DFT results

initially bare Si(100), with buckled dimers (p(2×2)), after adding 13.5 F per nm², one impact of a neutral 25 eV Ne atom, incident along the normal, aimed at a point 0.1 Å from the highest Si atom, on a line that passes 1.30 Å from F 0.8 Å above the top and 1.50 Å from F 0.6 Å above the top, slab at 0 K | r2SCAN molecular dynamics (remark: one trajectory, not a mean) | kinetic energy of the remaining atoms at the end of the simulation (275 fs): 7.40 eV | final potential energy gain after 275 fs: 9.21 eV | heat carried away to the surrounding material via damping during the entire 275 fs simulation: 3.09 eV